PET-OMat-S (machine-learned potential) gives half-Heusler MgPtSb (+1% biaxial strain parallel to (110), zero out-of-plane strain) an elastic strain energy of 2.431 meV per atom and a ⟨σ<sub>∥</sub>⟩ (tension positive) of 1.775 GPa.